We ran r²SCAN on La2Ni4PdAs3 (P-4m2) and found that its shortest Ni–As distance is 2.35 angstrom, its shortest Ni–Pd distance is 2.46 angstrom and its shortest La–Ni distance is 3.17 angstrom. We ran r²SCAN+rVV10 on RbTlCu2Br4 (I222) and found that its Vzz(Cu) is -6.92 ×10²¹ V/m², its ηQ(Cu) is 0.02, its Cu quadrupolar coupling magnitude is 36.8 MHz, its highest pure quadrupole resonance frequency of copper is 18.4 MHz, its Vzz(Br) is 19.7 ×10²¹ V/m² and its ηQ(Br) is 0.41. When PuP2S6 (P42/m) is calculated with r²SCAN+rVV10, the electron mass m* in the basal (ab) plane is 14 m_0. We ran r²SCAN on TiWAs4 (Cm) and found that its Vzz(Ti) is -2.45 ×10²¹ V/m², its ηQ(Ti) is 0.07, its Ti quadrupolar coupling magnitude is 14.6 MHz, its highest pure quadrupole resonance frequency of titanium is 3.14 MHz, its Vzz(W) is -17.0 ×10²¹ V/m² and its ηQ(W) is 0.75. When Sc11Ir4Ga9 (Cmmm) is calculated with r²SCAN, the DOS at the Fermi level (SOC included) is 0.44 per eV per atom. We ran HSE06 on Ca3Cu2Ni(PO4)4 (P21) and found that its calculated minimum direct band gap is 3.88 eV. When RbPuF4 (Pnma) is calculated with r²SCAN+U, the number of 4p electrons per rubidium atom in filled states is 5.9, the occupied Rb 4p band center relative to the valence band maximum is -10.87 eV, the number of 6d electrons per plutonium atom in filled states is 0.9, the occupied Pu 6d band center relative to the valence band maximum is -6.17 eV, the number of 5f electrons per plutonium atom in filled states is 5.1 and the occupied Pu 5f band center relative to the valence band maximum is -0.90 eV. We ran r²SCAN on BaCo2Al3 (Cmcm) and found that its calculated VBM–CBM gap is 0.0 eV. We ran r²SCAN on Ti2NiP2 (P63/mmc) (remark: metallic, and in good metals electrons carry most of the heat) and found that its B/G is 2.02, its longitudinal sound velocity is 7.30 km s⁻¹, its speed of sound (transverse waves) is 3.99 km s⁻¹, its Debye-averaged speed of sound is 4.45 km s⁻¹, its Debye temperature TD is 551 K and its minimum lattice thermal conductivity κ_min is 1.5 W/mK. We ran r²SCAN+rVV10 on C17H18O3 (P-1) and found that its electron effective mass for density of states calculations is 8.3 m_0, its effective conduction band density of states (300 K) is 6e+20 cm⁻³, its energy separation to the next conduction band is 0.15 eV, its hole effective mass is 7.9 m_0, its m*_DOS,h is 6.2 m_0 and its effective density of states in the valence band at 300 K is 3.9e+20 cm⁻³. When HfZr3C3N (R3m) is calculated with r²SCAN, the DOS at the Fermi level (SOC included) is 0.14 per eV per atom and the cohesive energy with SOC is 7.60 eV per atom. We ran r²SCAN+rVV10 shifted to the HSE06 gap on actinium triiodide (P63/m) and found that its direct absorption edge (α = 1 μm⁻¹) is 4.23 eV, its calculated absorption onset relative to the band gap is 0.51 eV, its direct absorption edge (α = 10 μm⁻¹) is 4.74 eV, its direct optical absorption coefficient α at λ = 589 nm is 0.00 per μm and its maximum theoretical PV efficiency for a 0.5-micrometer-thick absorber (direct absorption only) is 0.0 %. We ran r²SCAN on Y2NiRu (Amm2) and found that its mean ε2 over 800–2500 nm (interband only, no Drude term) is 43. We ran r²SCAN on Ba2Pt4CuGe3 (P-4m2) and found that its calculated VBM–CBM gap is 0.0 eV. We ran HSE06 on TaFeOsAl (F-43m) and found that its calculated VBM–CBM gap is 1.2 eV. When Pd6In5Ga (Cmmm) is calculated with r²SCAN, the L* value is 75, the CIELAB a* is 1, the colour coordinate b* is 4 and the CIELAB chroma C* is 4.